Calculated properties

[hybrid DFT (HSE06)] NbS (space group P4/nmm, no. 129): calculated electronic band gap = 0.00 eV
[DFT-PBEsol] CdCa2PSb (space group Cmc2_1, no. 36), -1% uniaxial strain along [100]: V/N = 25.9 Å3/atom
[hybrid DFT (HSE06)] V2KBr6 (space group P-31m, no. 162), spins ferromagnetic: calculated electronic band gap = 0.00 eV
[r2SCAN+D3(BJ)] Te3P4 (space group R-3m, no. 166): calculated density = 5.399 g/cm^3, average nearest-neighbor distance ⟨d_NN⟩ = 2.632 Å, a = 3.778 Å, unit-cell parameter c = 75.63 Å, d_avg (P site to first-shell neighbours) = 2.649 Å
[r2SCAN+D3(BJ)] Ta2Pt2SSe7 (space group P3m1, no. 156): calculated density = 8.433 g/cm^3, average nearest-neighbor distance ⟨d_NN⟩ = 2.531 Å, a = 3.589 Å, unit-cell parameter c = 23.60 Å, mean distance between the platinum site and the 6 closest atoms = 2.487 Å
[BEEF-vdW] SnCo2Zr2 (space group P4/mbm, no. 127), +1.5% uniaxial strain along [001]: V/N = 17.2 Å3/atom
[DFT (LDA)] AuS (space group Fm-3m): V/N = 17.1 Å3/atom
[SevenNet-0 (machine-learned potential)] Co8MoV (space group P4/m, no. 83): V/N = 11.2 Å3/atom
[AM05] NaBrF6 (space group R-3m): ΔE_f = -1.48 eV per atom
[rev-vdW-DF2] Bi4SSe3Te2 (space group R3m, no. 160): average electron effective mass = 0.13 m_0
[hybrid DFT (HSE06)] MoVHf3C5 (space group Cm, no. 8), on the lattice of Ti3VMoC5: electronic DOS in a window of about ±0.2 eV centered on the Fermi energy = 0.196 states/eV per atom
[mBEEF] SnLa4AsTe2 (space group P2/m, no. 10) (remark: doubtful: it includes the strain energy of another functional's geometry): ΔE_f = -1.56 eV per atom
[TPSS] CsCl-type LaMg: calculated electronic band gap = 0.00 eV; vs lab value: band gap 0 eV (a metal, no gap)
[ωB97X] AuCs5O2Te (space group P4/mmm, no. 123), +1.5% uniaxial strain along [001], other dimensions held: calculated electronic band gap = 6.21 eV
[PBEsol+DMFT] PdMoTiHf (space group P4mm, no. 99), +3.6% biaxial strain in the (001) plane: maximum long-time d-shell magnetic moment in the paramagnetic phase = 0.129 Bohr magnetons, max. d-shell μ_inst = 1.744 Bohr magnetons, quasiparticle mass enhancement factor m*/m_b = 1.117
[HSE06+BSE] A-type La2O3, +3% shear strain between [1-100] and [0001] (remark: doubtful): E_b (lowest direct exciton) = 0.480 eV, refractive index at 589 nm including excitonic effects = 2.204; vs lab value: unstrained La2O3 (P-3m1): refractive index 1.89 (at 2000 nm)
[PET-OMat-S (machine-learned potential)] SnHgCu2S2Te2 (space group C2, no. 5): bulk elastic modulus = 51 GPa
[DFT (LDA)] Sn3CdS3Te (space group R3m, no. 160), on the lattice of CdZn3S3Te: electronic DOS in a window of about ±0.2 eV centered on the Fermi energy = 0.543 states/eV per atom
[hybrid DFT (HSE06)] MgCo2AsP (space group Cm): electronic DOS in a window of about ±0.4 eV centered on the Fermi energy = 0.339 states/eV per atom
[OFR2] Ni3Pd (space group I4/mmm), no spin: electronic DOS in a window of about ±0.4 eV centered on the Fermi energy = 2.239 states/eV per atom
[DFT-PBEsol] Pt2NiCu (space group P-1, no. 2): calculated density = 16.30 g/cm^3, average nearest-neighbor distance ⟨d_NN⟩ = 2.573 Å, a = 4.626 Å, lattice constant b = 5.222 Å, unit-cell parameter c = 5.234 Å, mean distance between the copper site and the 12 closest atoms = 2.638 Å
[r2SCAN+D3(BJ)] C6H12N2PdS4 (space group P-1, no. 2): hole eff. mass (directional harmonic avg.) = 2.440 m_0
[DFT (r2SCAN)] Cu3Mg3Sb4 (space group P-43m, no. 215): ΔE_f = -0.06 eV per atom
[HISS] SrNi2Ga2 (space group I4/mmm) (remark: doubtful: it relaxed to a cell whose proportions differ from the given one's by over 8%): electronic DOS in a window of about ±0.2 eV centered on the Fermi energy = 0.382 states/eV per atom
[DFT (LDA)] Sn4NbS8Se2 (space group P3m1, no. 156), +1.5% shear strain between [11-20] and [0001]: electronic DOS in a window of about ±0.4 eV centered on the Fermi energy = 0.177 states/eV per atom
[DFT (LDA)] InRhMg2 (space group Cmcm, no. 63), +1.2% shear strain between [001] and [010]: electronic DOS in a window of about ±0.2 eV centered on the Fermi energy = 0.438 states/eV per atom
[optB86b-vdW] Al4PtRu2 (space group R-3m, no. 166): V/N = 14.9 Å3/atom
[rVV10] C2H9N4O4P (space group Cc) (remark: doubtful: the cell isn't fully relaxed): hole eff. mass (directional harmonic avg.) = 5.190 m_0
[DFT (r2SCAN)] Fe4Pt3 (space group R3, no. 146): V/N = 13.7 Å3/atom
[hybrid DFT (HSE06)] Sr3PbSn2O9 (space group P-3m1): calculated smallest direct gap = 2.122 eV
[DFT (LDA)] Sc6ZnHgN2 (space group R32) (remark: doubtful: it includes the strain energy of another functional's geometry): ΔE_f = -1.23 eV per atom
[LDA+SOC] LaIrCoO6 (space group P312): total magnetic moment per atom = 0.13 μB/atom